According to r2SCAN meta-GGA, MnPd6Au2 (space group P-1) has a mean Bader charge on manganese atoms of 1.02 e, a mean Bader charge on palladium atoms of -0.10 e and a mean Bader charge on gold atoms of -0.22 e.

According to r2SCAN meta-GGA, Rb3Li2HgF8 (space group P-3m1) has a mean Bader charge on rubidium atoms of 0.91 e, a mean Bader charge on lithium atoms of 0.90 e, a mean Bader charge on mercury atoms of 1.48 e and a mean Bader charge on fluorine atoms of -0.75 e.

At the r2SCAN+rVV10 level, Rb4RhSbCl12 (space group P4/mmm) shows a mean Bader charge on rubidium atoms of 0.87 e, a mean Bader charge on rhodium atoms of 1.02 e, a mean Bader charge on antimony atoms of 2.32 e and a mean Bader charge on chlorine atoms of -0.57 e.

According to r2SCAN meta-GGA, Ti7Bi2 (space group P-62m) has a mean Bader charge on titanium atoms of 0.47 e and a mean Bader charge on bismuth atoms of -1.65 e.

According to r2SCAN meta-GGA, K4IrO5 (space group I4) has a mean Bader charge on potassium atoms of 0.84 e, a mean Bader charge on iridium atoms of 2.06 e and a mean Bader charge on oxygen atoms of -1.08 e.

According to r2SCAN meta-GGA, HfPt2Ag (space group P4/mmm) has a mean Bader charge on hafnium atoms of 1.96 e, a mean Bader charge on platinum atoms of -1.00 e and a mean Bader charge on silver atoms of 0.04 e.

According to r2SCAN meta-GGA, Sc8IrAu2 (space group C2/m) has a mean Bader charge on scandium atoms of 1.34 e, a mean Bader charge on iridium atoms of -4.06 e and a mean Bader charge on gold atoms of -3.33 e.

According to r2SCAN meta-GGA, PbInF4 (space group P-1) has a mean Bader charge on lead atoms of 1.60 e, a mean Bader charge on indium atoms of 1.58 e and a mean Bader charge on fluorine atoms of -0.80 e.

At the r2SCAN+U+rVV10 level, VOBr (space group Pmmn) shows a mean Bader charge on vanadium atoms of 1.86 e, a mean Bader charge on oxygen atoms of -1.28 e and a mean Bader charge on bromine atoms of -0.57 e.

At the r2SCAN meta-GGA level, AgCuTiS3 (space group P21/m) shows a mean Bader charge on silver atoms of 0.52 e, a mean Bader charge on copper atoms of 0.49 e, a mean Bader charge on titanium atoms of 1.83 e and a mean Bader charge on sulfur atoms of -0.95 e.

At the r2SCAN meta-GGA level, Zn3Al9S16 (space group R3m) shows a mean Bader charge on zinc atoms of 0.98 e, a mean Bader charge on aluminum atoms of 2.34 e and a mean Bader charge on sulfur atoms of -1.50 e.

At the r2SCAN meta-GGA level, Sr3CaRh8 (space group R3m) shows a mean Bader charge on strontium atoms of 1.28 e, a mean Bader charge on calcium atoms of 1.35 e and a mean Bader charge on rhodium atoms of -0.65 e.

At the r2SCAN+rVV10 level, C15H21BrO2 (space group P21) shows a mean Bader charge on carbon atoms of 0.06 e, a mean Bader charge on hydrogen atoms of 0.07 e, a mean Bader charge on oxygen atoms of -1.17 e and a mean Bader charge on bromine atoms of -0.10 e.

According to r2SCAN meta-GGA, AlPO4 (space group Cmcm) has a mean Bader charge on aluminum atoms of 2.61 e, a mean Bader charge on phosphorus atoms of 3.91 e and a mean Bader charge on oxygen atoms of -1.63 e.

At the r2SCAN+rVV10 level, C12H4Cl4O2 (space group P-1) shows a mean Bader charge on carbon atoms of 0.21 e, a mean Bader charge on hydrogen atoms of 0.12 e, a mean Bader charge on oxygen atoms of -1.15 e and a mean Bader charge on chlorine atoms of -0.19 e.

At the r2SCAN+rVV10 level, RbTlZn2Br6 (space group C2/c) shows a mean Bader charge on rubidium atoms of 0.87 e, a mean Bader charge on thallium atoms of 0.72 e, a mean Bader charge on zinc atoms of 0.99 e and a mean Bader charge on bromine atoms of -0.60 e.

According to r2SCAN+rVV10, TlGaZrCl6 (space group P-31c) has a mean Bader charge on thallium atoms of 0.80 e, a mean Bader charge on gallium atoms of 0.80 e, a mean Bader charge on zirconium atoms of 2.43 e and a mean Bader charge on chlorine atoms of -0.67 e.

At the r2SCAN meta-GGA level, Sc8IrAg2 (space group C2/m) shows a mean Bader charge on scandium atoms of 1.26 e, a mean Bader charge on iridium atoms of -4.04 e and a mean Bader charge on silver atoms of -3.03 e.

According to r2SCAN meta-GGA, NbCuSi2 (space group P4/nmm) has a mean Bader charge on niobium atoms of 0.96 e, a mean Bader charge on copper atoms of -0.21 e and a mean Bader charge on silicon atoms of -0.37 e.

According to r2SCAN+rVV10, K2InI3 (space group Immm) has a mean Bader charge on potassium atoms of 0.82 e, a mean Bader charge on indium atoms of 0.63 e and a mean Bader charge on iodine atoms of -0.76 e.

At the r2SCAN+U level, Cu3O2(SO4) (space group P21) shows a mean Bader charge on copper atoms of 1.22 e, a mean Bader charge on sulfur atoms of 4.04 e and a mean Bader charge on oxygen atoms of -1.29 e.

At the r2SCAN meta-GGA level, Ca2Ni4SnGe3 (space group P-4m2) shows a mean Bader charge on calcium atoms of 1.40 e, a mean Bader charge on nickel atoms of -0.45 e, a mean Bader charge on tin atoms of 0.12 e and a mean Bader charge on germanium atoms of -0.38 e.

According to r2SCAN meta-GGA, HfTiRu2 (space group P4/mmm) has a mean Bader charge on hafnium atoms of 1.55 e, a mean Bader charge on titanium atoms of 1.46 e and a mean Bader charge on ruthenium atoms of -1.50 e.

At the r2SCAN meta-GGA level, NiPd2 (space group I4/mmm) shows a mean Bader charge on nickel atoms of 0.34 e and a mean Bader charge on palladium atoms of -0.17 e.